hcp Co: theory against experiment

Thermal expansion at 300 K
- calculated, r2SCAN: 15.4 10⁻⁶/K
- measured: 12.7 10⁻⁶/K (273 to 373 K)

Transverse speed of sound
- calculated, LDA: 3.67 km/s
- calculated, PBEsol: 3.573 km/s
- calculated, PBE: 3.41 km/s
- calculated, revPBE+D3: 3.6 km/s
- calculated, SevenNet-0 (machine-learned potential): 2.682 km/s
- calculated, rVV10: 3.42 km/s
- calculated, PBE+D3: 3.55 km/s
- calculated, MEAM (force field): 3.087 km/s
- calculated, CHGNet 0.3.0 (machine-learned potential): 1.936 km/s
- calculated, optB88-vdW: 3.4 km/s
- calculated, vdW-DF3-opt2: 3.51 km/s
- calculated, rev-vdW-DF2: 3.5 km/s
- calculated, r2SCAN: 2.937 km/s
- calculated, vdW-DF2: 3.12 km/s
- measured: 3.1 km/s (293 K)
- measured: 3000 m/s, or 3 km/s

Shear modulus
- calculated, r2SCAN0: 88.5 GPa
- calculated, optB88-vdW: 105 GPa
- calculated, OFR2: 112 GPa
- calculated, RPBE: 95.7 GPa
- calculated, PBE+D3: 117 GPa
- calculated, PET-OMat-S (machine-learned potential): 93.18 GPa
- calculated, LDA: 131.8 GPa
- calculated, PBE: 105 GPa
- calculated, r2SCAN: 79.46 GPa
- calculated, EAM (force field): 66.67 GPa
- calculated, MACE-MPA-0 (machine-learned potential): 92.78 GPa
- calculated, PBEsol: 121 GPa
- calculated, revPBE+D3: 121 GPa
- calculated, BEEF-vdW: 97.2 GPa
- measured: 79.92 GPa (hcp (A3))
- measured: 77.3 GPa (ε, hcp)

Lattice constant a
- calculated, vdW-DF2: 2.554 Å
- calculated, AM05: 2.455 Å
- calculated, LDA: 2.429 Å
- calculated, OFR2: 2.458 Å
- calculated, PBE0: 2.67 Å
- calculated, HSE06: 2.499 Å
- calculated, optB86b-vdW: 2.473 Å
- calculated, revPBE: 2.511 Å
- calculated, r2SCANh: 2.463 Å
- calculated, HSE06+D3: 2.451 Å
- calculated, PBE: 2.492 Å
- calculated, r2SCAN+D3: 2.461 Å
- calculated, r2SCAN: 2.467 Å
- calculated, PBEsol: 2.454 Å
- measured: 2.507 Å (α, hP2, 298 K)

Density
- calculated, PBEsol: 9.472 g/cm³
- calculated, PBE: 9.038 g/cm³
- calculated, LDA: 9.787 g/cm³
- calculated, r2SCAN: 9.21 g/cm³
- measured: 8.9 g/cm³ (α, hexagonal)
- measured: 8.83 g/cm³ (hexagonal)
- measured: 8800 kg/m³, or 8.8 g/cm³ (ε, hexagonal)

Net moment
- calculated, optB88-vdW: 1.574 μB/atom
- calculated, TASK: 1.76 μB/atom
- calculated, BEEF-vdW: 1.66 μB/atom
- calculated, r2SCAN: 1.75 μB/atom
- calculated, r2SCAN+rVV10: 1.729 μB/atom
- calculated, HSEsol: 1.85 μB/atom
- calculated, HSE06: 1.845 μB/atom
- calculated, PBE: 1.599 μB/atom
- calculated, PBEsol: 1.576 μB/atom
- calculated, HISS: 2.002 μB/atom
- calculated, MS2: 1.716 μB/atom
- calculated, rSCAN: 1.723 μB/atom
- calculated, r2SCAN+D4: 1.74 μB/atom
- calculated, LDA: 1.534 μB/atom
- measured: 1.7 μB (saturation moment per atom, hcp)